Simulation summary

NbMo11Al4 (space group Amm2), Ga substituting for Al (next to 11 Mo and 1 Nb), 1 in 8 by HSEsol → DOS near E$_{F}$ (about ±0.4 eV) 0.309 states/eV per atom
cubic NbC by BEEF-vdW → DOS near E$_{F}$ (about ±0.4 eV) 0.379 states/eV per atom